DFT results

- tetragonal La$_{3}$Mn$_{2}$N$_{6}$ (I4/mmm): r²SCAN + SOC magnetic anisotropy constant K 0.37 MJ/m³, MAE 0.17 meV per magnetic atom
- tetragonal LaV$_{4}$Fe$_{8}$ (I4/mmm): r²SCAN + SOC magnetic anisotropy constant K -0.38 MJ/m³, MAE -0.036 meV per magnetic atom
- τ-MnAl (P4/mmm): r²SCAN + SOC magnetic anisotropy constant K -0.19 MJ/m³, MAE -0.032 meV per magnetic atom [lab value: MnAl (phase not stated): magnetic anisotropy constant 1.7 MJ/m³ (298 K)]
- O3-type NaVS$_{2}$: r²SCAN + SOC magnetic anisotropy constant K 0.0079 MJ/m³, MAE 0.0036 meV per magnetic atom
- La2Ni12Cu5 (R-3m): r²SCAN + SOC magnetic anisotropy constant K 0.23 MJ/m³, MAE 0.030 meV per magnetic atom
- VCr2Ir5 (Immm): r²SCAN + SOC magnetic anisotropy constant K 0.17 MJ/m³, MAE 0.057 meV per magnetic atom
- Nb7Ni6 (R-3m): r²SCAN + SOC magnetic anisotropy constant K -0.012 MJ/m³, MAE -0.0023 meV per magnetic atom, spin-only saturation magnetization μ₀M_s 0.10 T
- cubic V$_{6}$AlSn (Pm$\bar{3}$): r²SCAN + SOC magnetic anisotropy constant K -0.091 MJ/m³, MAE -0.011 meV per magnetic atom
- Ni3Cu (I4/mmm): r²SCAN + SOC magnetic anisotropy constant K -0.54 MJ/m³, MAE -0.048 meV per magnetic atom
- tetragonal Ta$_{2}$FeB$_{2}$ (P4/mbm): r²SCAN + SOC magnetic anisotropy constant K -3.91 MJ/m³, MAE -1.4 meV per magnetic atom
- monoclinic Cr$_{2}$N (P2/c): r²SCAN + SOC magnetic anisotropy constant K 0.15 MJ/m³, MAE 0.015 meV per magnetic atom
- V4FeRu3 (Pmmm): r²SCAN + SOC magnetic anisotropy constant K 0.21 MJ/m³, MAE 0.035 meV per magnetic atom
- 6H-perovskite Ba$_{3}$MgRu$_{2}$O$_{9}$: r²SCAN + SOC magnetic anisotropy constant K 0.14 MJ/m³, MAE 0.092 meV per magnetic atom
- tetragonal Pd$_{3}$Pt$_{2}$ (I4/mmm): r²SCAN + SOC magnetic anisotropy constant K 1.01 MJ/m³, MAE 0.095 meV per magnetic atom, magnetocrystalline anisotropy field μ₀H_A 11 T, magnetic hardness parameter 4.83, upper limit of the energy product 11 kJ/m³
- MnRhGe (P63/mmc): r²SCAN + SOC magnetic anisotropy constant K 1.83 MJ/m³, MAE 0.49 meV per magnetic atom
- tetragonal Hf$_{5}$FeRh$_{4}$ (P4/mmm): r²SCAN + SOC magnetic anisotropy constant K 0.16 MJ/m³, MAE 0.17 meV per magnetic atom
- rhombohedral V$_{4}$Cr$_{3}$ (R$\bar{3}$m): r²SCAN + SOC magnetic anisotropy constant K 0.17 MJ/m³, MAE 0.023 meV per magnetic atom
- monoclinic Fe$_{3}$NiAs$_{4}$ (Pm): r²SCAN + SOC magnetic anisotropy constant K 0.14 MJ/m³, MAE 0.032 meV per magnetic atom
- tetragonal NbNi$_{6}$Zn (P4/mmm): r²SCAN + SOC magnetic anisotropy constant K 0.062 MJ/m³, MAE 0.036 meV per magnetic atom
- hexagonal Hf$_{2}$Co$_{3}$Ga (P6$_{3}$/mmc): r²SCAN + SOC magnetic anisotropy constant K -2.09 MJ/m³, MAE -0.37 meV per magnetic atom
- tetragonal La$_{2}$CoAgN (P4/mmm): r²SCAN + SOC magnetic anisotropy constant K 0.077 MJ/m³, MAE 0.050 meV per magnetic atom
- tetragonal ScCrPd$_{4}$Ga$_{2}$ (P4/mmm): r²SCAN + SOC magnetic anisotropy constant K -0.20 MJ/m³, MAE -0.15 meV per magnetic atom
- tetragonal RhPt$_{2}$Cu (P4/mmm): r²SCAN + SOC magnetic anisotropy constant K -0.010 MJ/m³, MAE -0.0035 meV per magnetic atom
- tetragonal CrNi$_{6}$Ir (I4/mmm): r²SCAN + SOC magnetic anisotropy constant K 2.34 MJ/m³, MAE 0.19 meV per magnetic atom